DFT results

When Nb4SbAsN2 (Pc) is calculated with PET-OMat-S (machine-learned potential), the lowest optical-branch frequency at the BZ center (negative for an imaginary mode) is 63.15 cm⁻¹.
When CaAu2O4 (I41/a) is calculated with DFT (PBE) (remark: doubtful: it includes the strain energy of another functional's geometry), the formation enthalpy is -1.11 eV per atom.
We ran rigid-ion Morse (force field) on SnSiO4 (Cc) (+1.2% uniaxial strain along [010]) (remark: doubtful: it relaxed to a cell whose proportions differ from the given one's by over 8%) and found that its atomic volume is 16.6 Å³/atom.
When Cr3MnSe4 (P2/m) (+1.2% uniaxial strain along [100]) is calculated with DFT (PBEsol), the calculated band-gap energy is 0.00 eV.
When Bi2RuFeO6 (R3) (-1.5% biaxial strain in the (0001) plane) is calculated with DFT (PBE) (remark: doubtful), the spin polarization near the Fermi level is 32.20 %.
We ran WC on an isolated sheet of ZrSSe (remark: doubtful) and found that its IP is 5.61 eV.
When Cs2BrCl (P4/mmm) is calculated with PET-MAD-S 1.6 (machine-learned potential), the atomic volume is 37.9 Å³/atom.
We ran WC on FePt3Pd2 (Pmmm) (on the lattice of FePt3Ni2) and found that its net magnetic moment μ is 0.60 μB/atom.